Calculated properties

oxidation of the Si-Si bond in the silicon cluster model Si(OH)3-SiH3 by H2O2 in aqueous solution, reactants plus 3 explicit H2O, etchant conc. 1 M, multistep oxidative route by ωB97M-V/C-PCM//B3LYP-D4 (remark: this method missed its lab check; in ωB97M-V/SMD it lies below a neighboring minimum, so is no barrier from that side) => Gibbs energy of the first transition state relative to the separated reactants (Si-O forms and H transfer, 25 °C) 71.9 kJ/mol, Gibbs energy of the second transition state relative to the separated reactants (H transfer, 25 °C) 65.2 kJ/mol
F⁻ attack on a Si(OSiH3)F2-OSiH3 cluster representing SiO2 with Si–O bond rupture in aqueous medium, 3 added explicit waters, c(etchant) = 1 mol/L, along the associative path by PBE0-D3(BJ)/SMD//B3LYP-D4 (remark: this method missed its lab check; in ωB97M-V/SMD it lies below a neighboring minimum, so is no barrier from that side) => Gibbs energy of the first transition state relative to the separated reactants (Si-F forms, 25 °C) 27.1 kJ/mol
the aqueous cleavage of the Si-Si bond of SiH(OSiH3)(SiH3)-SiH3 (a cluster model of silicon's native oxide) by HF2⁻, 3 further explicit waters, etchant at 1 mol/L, associative path by LC-ωPBE-D3(BJ)/SMD//B3LYP-D4 (remark: this method missed its lab check; no saddle was found, so a constrained structure stands in for it) => Gibbs energy of the first transition state relative to the separated reactants (Si-F forms, 25 °C) 83.2 kJ/mol
oxidative attack of HO2⁻ on the Si–Si bond of the SiH2F–SiH3 cluster model of Si in water, reactants plus 3 explicit H2O, etchant conc. 1 M, multistep oxidative route by PBE0-D3(BJ)/SMD//B3LYP-D4 (remark: this method missed its lab check; no saddle was found, so a constrained structure stands in for it; in ωB97M-V/SMD it lies below a neighboring minimum, so is no barrier from that side) => Gibbs energy of the first transition state relative to the separated reactants (Si-O forms, 25 °C) 15.3 kJ/mol
Si–Ge bond scission in aqueous Si(GeH3)(OH)2-GeH3, a molecular model of SiGe, by H2O with the aid of NH3, 3 added explicit waters, c(etchant) = 1 mol/L, along the associative path by r²SCAN-D4/SMD//B3LYP-D4 (remark: this method missed its lab check; in ωB97M-V/SMD it lies below a neighboring minimum, so is no barrier from that side) => Gibbs energy of the first transition state relative to the separated reactants (Si-O forms, 25 °C) 48.6 kJ/mol, Gibbs energy of the second transition state relative to the separated reactants (Si-Ge breaks and H transfer, 25 °C) 36.0 kJ/mol
aqueous acid attack by H3O⁺ on cluster-modeled SiO2 (Si(OH)2F-OSiH3) with hydrolytic Si-O bond rupture, 3 added explicit waters, c(etchant) = 1 mol/L, along the associative path by r²SCAN-D4/SMD//B3LYP-D4 (remark: this method missed its lab check; in ωB97M-V/SMD it lies below a neighboring minimum, so is no barrier from that side; probably too high, as the hydronium must stay beside the bond) => Gibbs energy of the first transition state relative to the separated reactants (Si-O forms, 25 °C) 57.9 kJ/mol
the aqueous oxidation of the Si-H bond of Si(OSiH3)3-H (a cluster model of silicon's native oxide) by H2O2 with HF, 3 further explicit waters, etchant at 1 mol/L, its parts already together, multistep oxidation by r²SCAN-D4/SMD//B3LYP-D4 (remark: this method missed its lab check; in ωB97M-V/SMD it lies below a neighboring minimum, so is no barrier from that side) => Gibbs energy of the first transition state relative to the separated reactants (Si-O forms and H transfer, 25 °C) 66.5 kJ/mol
the aqueous cleavage of the Si-Cl bond of Si(SiH3)3-Cl (a cluster model of silicon after a halogen's etch) by F⁻, 1 further explicit water, etchant at 1 mol/L, associative path by DLPNO-CCSD(T)/CBS//B3LYP-D4 plus ωB97M-V/SMD solvation (remark: this method missed its lab check; no saddle was found, so a constrained structure stands in for it; with so few waters the separated reactants lie too high, so the etchant seems too reactive) => Gibbs energy of the first transition state relative to the separated reactants (Si-F forms, 25 °C) 29.4 kJ/mol, Gibbs energy of the second transition state relative to the separated reactants (Si-Cl breaks, 25 °C) -25.0 kJ/mol
cleavage of the W–O bond by aqueous HF2⁻ in the WO2(OH)-OWO2OH cluster model of WO3, 1 M etchant, 3 more waters treated explicitly, bond from the metal to the incoming group forms first by PBE0-D3(BJ)/SMD//B3LYP-D4 (remark: this method missed its lab check; in ωB97M-V/SMD it lies below a neighboring minimum, so is no barrier from that side; includes the metal's uptake of water; the metal may hold too few waters; forms with a further bridge, which can be much lower, were left out) => Gibbs energy of the first transition state relative to the separated reactants (W-F forms, 25 °C) -27.2 kJ/mol, Gibbs energy of the third transition state relative to the separated reactants (W-O breaks, 25 °C) -39.2 kJ/mol
Ge-H bond cleavage in Ge(SiH3)F2-H (SiGe cluster model) by aqueous OH⁻, 3 added explicit waters, c(etchant) = 1 mol/L, along the associative path by PBE0-D3(BJ)/SMD//B3LYP-D4 (remark: this method missed its lab check; no saddle was found, so a constrained structure stands in for it) => Gibbs energy of the first transition state relative to the separated reactants (Ge-O forms and H transfer, 25 °C) 34.8 kJ/mol, Gibbs energy of the second transition state relative to the separated reactants (Ge-H breaks, 25 °C) 79.3 kJ/mol
Si–Br bond-breaking reaction of SiH3-Br with water in the aqueous phase, associative pathway in pure water, 3 extra explicit H2O by ωB97M-V/SMD//B3LYP-D4 (remark: this method missed its lab check; no saddle was found, so a constrained structure stands in for it; in ωB97M-V/SMD it lies below a neighboring minimum, so is no barrier from that side) => Gibbs energy of the first transition state relative to the separated reactants (Si-O forms, 25 °C) 19.6 kJ/mol
HF-mediated Si–N bond breaking with H3O⁺ participation in the SiF3-NHSiH3 cluster model of SiN_x in aqueous media, associative mechanism, 3 additional explicit waters, preformed etchant complex at 1 mol/L by LC-ωPBE-D3(BJ)/SMD//B3LYP-D4 (remark: this method missed its lab check; the vibrations don't confirm a saddle) => Gibbs energy of the first transition state relative to the separated reactants (Si-F forms and H transfer, 25 °C) 39.3 kJ/mol
aqueous-phase ring-opening Si–O cleavage by HF at the SiF2-O linkage of SiF2O(SiH2O) (a cluster model of strained SiO2), 3 added explicit waters, c(etchant) = 1 mol/L, along the associative path by ωB97M-V/SMD//B3LYP-D4 (remark: this method missed its lab check; no saddle was found, so a constrained structure stands in for it) => Gibbs energy of the first transition state relative to the separated reactants (Si-O forms and 2 H transfers, 25 °C) 33.0 kJ/mol
wet-etch step in which H3PO4 in water breaks the Y-O bond of the Y2O3 cluster model Y(OH)2(H2O)-OY(OH)2(H2O), 1 M etchant, 3 more waters treated explicitly, bond from the metal to the incoming group forms first by ωB97M-V/SMD//B3LYP-D4 (remark: this method missed its lab check; no saddle was found, so a constrained structure stands in for it; in ωB97M-V/SMD it lies below a neighboring minimum, so is no barrier from that side; includes the metal's uptake of water; the metal may hold too few waters; forms with a further bridge, which can be much lower, were left out) => Gibbs energy of the first transition state relative to the separated reactants (Y-O forms, 25 °C) -116.5 kJ/mol
hydrolysis of the Ge–O bond of GeF3-OSiH3 (a cluster model of SiGe oxide) in aqueous solution, associative pathway in pure water, 3 extra explicit H2O by ωB97M-V/C-PCM//B3LYP-D4 (remark: this method missed its lab check; no saddle was found, so a constrained structure stands in for it) => Gibbs energy of the first transition state relative to the separated reactants (Ge-O forms, 25 °C) 27.1 kJ/mol
Sn-O bond breaking by HF(aq) plus H3O⁺(aq) in SnO2 modeled as a Sn(OH)2F-OSn(OH)3 cluster, 3 additional explicit water molecules, 1 M preassociated etchant, incoming ligand binds to the metal first by r²SCAN-D4/SMD//B3LYP-D4 (remark: this method missed its lab check; the vibrations don't confirm a saddle; includes the metal's uptake of water; the metal may hold too few waters; forms with a further bridge, which can be much lower, were left out) => Gibbs energy of the first transition state relative to the separated reactants (Sn-F forms and 2 H transfers, 25 °C) -89.8 kJ/mol
hydrolytic Si–N scission by the acid H3O⁺(aq) in a Si(NH2)3-NHSiF3 cluster representing silicon nitride, 3 added explicit waters, c(etchant) = 1 mol/L, along the associative path by r²SCAN-D4/SMD//B3LYP-D4 (remark: this method missed its lab check; the vibrations don't confirm a saddle) => Gibbs energy of the first transition state relative to the separated reactants (Si-O forms, 25 °C) 3.3 kJ/mol
the aqueous cleavage of the Si-Ge bond of SiH(GeH3)F-GeH3 (a cluster model of SiGe) by OH⁻, 3 further explicit waters, etchant at 1 mol/L, associative path by LC-ωPBE-D3(BJ)/SMD//B3LYP-D4 (remark: this method missed its lab check; in ωB97M-V/SMD it lies below a neighboring minimum, so is no barrier from that side) => Gibbs energy of the first transition state relative to the separated reactants (Si-O forms and 2 H transfers, 25 °C) 35.3 kJ/mol
attack by H2O2, with retention of its O–O bond, that ruptures the Mo–O bond of a MoO2(OH)-OMoO2OH cluster representing MoO3 in aqueous medium, 1 M etchant, 3 more waters treated explicitly, bond from the metal to the incoming group forms first by r²SCAN-D4/SMD//B3LYP-D4 (remark: this method missed its lab check; no saddle was found, so a constrained structure stands in for it; includes the metal's uptake of water; the metal may hold too few waters; forms with a further bridge, which can be much lower, were left out) => Gibbs energy of the first transition state relative to the separated reactants (Mo-O forms, 25 °C) 15.1 kJ/mol
Si–H bond scission in Si(OH)F2-H by F⁻(aq), 3 added explicit waters, c(etchant) = 1 mol/L, along the associative path by LC-ωPBE-D3(BJ)/SMD//B3LYP-D4 (remark: this method missed its lab check; no saddle was found, so a constrained structure stands in for it) => Gibbs energy of the first transition state relative to the separated reactants (Si-F forms, 25 °C) 24.3 kJ/mol
cleavage of the Ge-H bond in GeH(GeH3)2-H (Ge cluster model) by aqueous OH⁻, explicit solvation by 6 extra waters, 1 molar etchant, direct channel, not via an adduct by r²SCAN-D4/SMD//B3LYP-D4 (remark: this method missed its lab check; no saddle was found, so a constrained structure stands in for it) => Gibbs energy of the first transition state relative to the separated reactants (Ge-O forms and Ge-H breaks, 25 °C) 119.5 kJ/mol
the aqueous cleavage of the Ge-O bond of GeH2(GeH3)-OH (a cluster model of germanium) by F⁻, 3 further explicit waters, etchant at 1 mol/L, associative path by LC-ωPBE-D3(BJ)/SMD//B3LYP-D4 (remark: this method missed its lab check; no saddle was found, so a constrained structure stands in for it) => Gibbs energy of the first transition state relative to the separated reactants (Ge-F forms, 25 °C) 67.6 kJ/mol, Gibbs energy of the second transition state relative to the separated reactants (Ge-O breaks, 25 °C) 82.4 kJ/mol
aqueous acid attack by H3O⁺ on cluster-modeled SiO2 (Si(OH)3-OSi(OH)3) with hydrolytic Si-O bond rupture, 1 further explicit water, etchant at 1 mol/L, associative path by DLPNO-CCSD(T)/CBS//B3LYP-D4 plus ωB97M-V/SMD solvation (remark: this method missed its lab check; in ωB97M-V/SMD it lies below a neighboring minimum, so is no barrier from that side; with so few waters the separated reactants lie too high, so the etchant seems too reactive) => Gibbs energy of the first transition state relative to the separated reactants (Si-O forms and H transfer, 25 °C) 76.1 kJ/mol
SiH(GeH3)2-H + H2O2 reaction (aqueous Si-H oxidation, cluster model of SiGe), reactants plus 3 explicit H2O, etchant conc. 1 M, multistep oxidative route by ωB97M-V/C-PCM//B3LYP-D4 (remark: this method missed its lab check; in ωB97M-V/SMD it lies below a neighboring minimum, so is no barrier from that side) => Gibbs energy of the first transition state relative to the separated reactants (Si-O forms and 2 H transfers, 25 °C) 105.7 kJ/mol
aqueous oxidation of the Si-H bond of Si(NH2)3-H (a cluster model of hydrogen-rich nitride or polysilazane) by peracetic acid, reactants plus 3 explicit H2O, etchant conc. 1 M, multistep oxidative route by r²SCAN-D4/SMD//B3LYP-D4 (remark: this method missed its lab check; the vibrations don't confirm a saddle) => Gibbs energy of the first transition state relative to the separated reactants (Si-O forms, 25 °C) 17.2 kJ/mol
the aqueous cleavage of the Si-Si bond of SiH3-SiH3 (a cluster model of silicon) by NH3, 3 further explicit waters, etchant at 1 mol/L, direct path with no adduct by PBE0-D3(BJ)/SMD//B3LYP-D4 (remark: this method missed its lab check; no saddle was found, so a constrained structure stands in for it) => Gibbs energy of the first transition state relative to the separated reactants (Si-N forms and Si-Si breaks, 25 °C) 144.9 kJ/mol
oxidation of the Ge–Ge bond in the Ge model cluster GeH(GeH3)F-GeH3 by aqueous H2O2, reactants plus 3 explicit H2O, etchant conc. 1 M, multistep oxidative route by ωB97M-V/SMD//B3LYP-D4 (remark: this method missed its lab check; in ωB97M-V/SMD it lies below a neighboring minimum, so is no barrier from that side) => Gibbs energy of the first transition state relative to the separated reactants (Ge-O forms and 2 H transfers, 25 °C) 69.3 kJ/mol
cleavage of the In–Sb bond by aqueous OH⁻ in the InCl2(H2O)-SbH2 cluster model of InSb, microsolvated by 3 additional H2O, c(etchant) = 1 mol/L, bond hydrolysis by ωB97M-V/C-PCM//B3LYP-D4 (remark: this method missed its lab check; no saddle was found, so a constrained structure stands in for it; includes the metal's uptake of water; the metal may hold too few waters) => Gibbs energy of the first transition state relative to the separated reactants (In-Sb breaks, 25 °C) 46.9 kJ/mol
cleavage of the Si–O bond by aqueous H2PO4⁻ in the SiF3-OSiH3 cluster model of SiO2, 3 added explicit waters, c(etchant) = 1 mol/L, along the associative path by PBE0-D3(BJ)/SMD//B3LYP-D4 (remark: this method missed its lab check; no saddle was found, so a constrained structure stands in for it) => Gibbs energy of the first transition state relative to the separated reactants (Si-O forms, 25 °C) 25.8 kJ/mol
Si–N bond-breaking reaction between H3PO4 and SiF3-NH2 (silicon nitride in the cluster approximation) under aqueous conditions, 3 added explicit waters, c(etchant) = 1 mol/L, along the associative path by ωB97M-V/SMD//B3LYP-D4 (remark: this method missed its lab check; no saddle was found, so a constrained structure stands in for it) => Gibbs energy of the first transition state relative to the separated reactants (Si-O forms, 25 °C) 31.2 kJ/mol
hydrolytic scission of the Si–N linkage of SiF3-NHSiH3, a molecular model of silicon nitride, facilitated by 1,2-diaminoethane in aqueous medium, 3 added explicit waters, c(etchant) = 1 mol/L, along the associative path by r²SCAN-D4/SMD//B3LYP-D4 (remark: this method missed its lab check; no saddle was found, so a constrained structure stands in for it; in ωB97M-V/SMD it lies below a neighboring minimum, so is no barrier from that side) => Gibbs energy of the first transition state relative to the separated reactants (Si-O forms, 25 °C) 19.9 kJ/mol
GeH2(SiH3)-SiH3 + H2O2 reaction in water (Ge–Si bond oxidation, cluster model of SiGe), reactants plus 3 explicit H2O, etchant conc. 1 M, multistep oxidative route by r²SCAN-D4/SMD//B3LYP-D4 (remark: this method missed its lab check; in ωB97M-V/SMD it lies below a neighboring minimum, so is no barrier from that side) => Gibbs energy of the first transition state relative to the separated reactants (Si-O forms and 2 H transfers, 25 °C) 80.3 kJ/mol